First-principles data

Ta2WTiC4, (100) thin film, about 9 Å thick, with Hf for the outermost Ti by HSE06 -> work function Φ 3.40 eV
Pt2In3 [P-3m1], Hg substituting for In (11-fold site), 1 in 18 by r²SCAN -> ΔE_sub 0.84 eV